formula	space group	theory	remark	E$_{form}$ [eV atom⁻¹]
Sc2Ag2Al	Cmmm	LDA	doubtful: it includes the strain energy of another functional's geometry	-0.3
Zn8Se4Te3S	R3m	AM05	doubtful: it includes the strain energy of another functional's geometry	-0.5